DFT results

DFT-r2SCAN gives CaCo2Ge2 (I4/mmm) an orbital-resolved DOS at EF for Ca 3d (eV⁻¹ per Ca atom) of 0.20, an orbital-resolved DOS at EF for Co 3d (eV⁻¹ per Co atom) of 0.49, an orbital-resolved DOS at EF for Ge 4s (eV⁻¹ per Ge atom) of 0.028 and an orbital-resolved DOS at EF for Ge 4p (eV⁻¹ per Ge atom) of 0.18. DFT-r2SCAN gives YSc₂Mg (Immm) a mean Bader basin volume V_Bader of Y of 23.5 Å3, a mean Bader basin volume V_Bader of Sc of 24.3 Å3 and a mean Bader basin volume V_Bader of Mg of 31.1 Å3. DFT-r2SCAN gives CuCr₄GeS₈ (F-43m) an intraband plasma frequency of 1.14 eV, a Fermi-surface rms average of vF of 2.89 ×10⁵ m/s, an electrical resistivity times electron MFP of 113 ×10⁻¹⁶ Ω m² and a degree of transport spin polarisation of -38 %. DFT-r2SCAN predicts that K₂U₂O₇ (potassium diuranate) (P2₁/c) has a me* of 5.60 m₀. DFT-r2SCAN gives Mg₄FeRh₅ (P4/mmm) an interband ε2 at 0.5 eV of 55, an interband ε2 at 0.75 eV of 43, an interband ε2 at 1 eV of 24, an interband ε2 at 1.25 eV of 17, an interband ε2 at 1.5 eV of 18 and an interband ε2 at 2 eV of 16. r2SCAN+U+rVV10 predicts that HgCoCl₄ (P-42c) has a NV (300 K) of 9.3e+19 cm⁻³, a splitting between the top valence band and the next same-spin band of 0.00 eV and an absolute energy difference between the majority- and minority-spin VBMs of 0.23 eV. DFT-r2SCAN predicts that LaZn₁₁ (I4₁/amd) has a shear modulus G of 57.4 GPa, an elastic modulus of 143 GPa, a Poisson's coefficient ν of 0.24, a D_calc of 7.54 g/cm³, a modulus of hydrostatic compression of 91.9 GPa and a universal elastic anisotropy (AU) of 0.03. Experimentally, it has a density of 7.27 g/cm³ (BaCd11 type, X-ray density, X-ray powder diffraction). r2SCAN+rVV10 gives Nb₂RhS₆ (C2/m) an elastic tensor component C11 of 43.7 GPa, an elastic tensor component C12 of 11.0 GPa, an elastic tensor component C13 of 20.9 GPa, an elastic tensor component C22 of 204 GPa, an elastic tensor component C23 of 34.1 GPa and an elastic tensor component C33 of 185 GPa. r2SCAN shifted to the HSE06 gap predicts that Tl₂Cu₃PdF₁₂ (C2) has a lowest photon energy with direct absorption coefficient α_dir ≥ 1 μm⁻¹ of 3.20 eV, a theoretical absorption onset relative to the band gap of 0.07 eV, a lowest photon energy with direct absorption coefficient α_dir ≥ 10 μm⁻¹ of 3.26 eV, an α_dir(589 nm) of 0.00 per μm and an ideal solar conversion efficiency of a 0.5 micron thick PV cell without phonon-assisted absorption of 2.8 %. DFT-r2SCAN gives Cu₂Au₂Sb (P4/mbm) an unsigned quadrupole coupling constant (QCC) of Sb of 160 MHz and a frequency of the uppermost Sb NQR line of 48.0 MHz. DFT-r2SCAN gives TiSiAs (P4/nmm) an orbital-resolved DOS at EF for Ti 3d (eV⁻¹ per Ti atom) of 0.63, an orbital-resolved DOS at EF for Si 3p (eV⁻¹ per Si atom) of 0.14, an orbital-resolved DOS at EF for As 4s (eV⁻¹ per As atom) of 0.007 and an orbital-resolved DOS at EF for As 4p (eV⁻¹ per As atom) of 0.22. DFT-HSE06 gives YbSiN2 (P21/c) a theoretical direct band gap of 2.77 eV, a theoretical band gap with SOC of 2.20 eV and a theoretical direct band gap with SOC of 2.20 eV. r2SCAN+rVV10 gives K₅AgI₄ (I4/mmm) a hole effective mass in the ab plane of 1.9 m₀. DFT-r2SCAN predicts that LaMnGe₃ (Cmmm) has an unsigned quadrupole coupling constant (QCC) of Mn of 23.5 MHz and a frequency of the uppermost Mn NQR line of 7.06 MHz. DFT-HSE06 gives AgCuF₃ (P6₃/mmc) a theoretical direct band gap of 2.83 eV. r2SCAN+rVV10 predicts that Cs3CeY2Te6 (C2/m) has a nearest-neighbour Y–Te distance of 3.11 Å, a nearest-neighbour Ce–Te distance of 3.20 Å and a nearest-neighbour Cs–Te distance of 3.74 Å.